Calculated properties

Task: estimate the Boltzmann equation in the hybrid HSE06 result for ordered ZnSn0.5Ge0.5P2 (space group I-4).
Answer: fractional contribution of the wave-like channel to κph at T = 300 K (BTE, HSE06 force constants) 0.00 %, lattice thermal conductivity anisotropy ratio κ_max/κ_min at 300 K (BTE, HSE06) 1.00, phonon thermal conductivity κph in the direction where it is lowest, from the Boltzmann equation with HSE06 at 300 K 32.75 W/(m·K), average phonon broadening relative to mode frequency at 300 K from the BTE with the HSE06 hybrid functional 0.60 % and directionally averaged HSE06 κL at 300 K 32.8 W/(m·K)

Q: What does Boltzmann equation in the hybrid HSE06 give for KAgV2Te2O12 (space group Cm)?
A: The fractional contribution of the wave-like channel to κph at T = 300 K (BTE, HSE06 force constants) is 34.00 %, the lattice thermal conductivity anisotropy ratio κ_max/κ_min at 300 K (BTE, HSE06) is 1.67, the phonon thermal conductivity κph in the direction where it is lowest, from the Boltzmann equation with HSE06 at 300 K is 1.22 W/(m·K), the HSE06 average phonon linewidth-to-frequency ratio at 300 K is 4.3 % and the directionally averaged HSE06 κL at 300 K is 1.57 W/(m·K).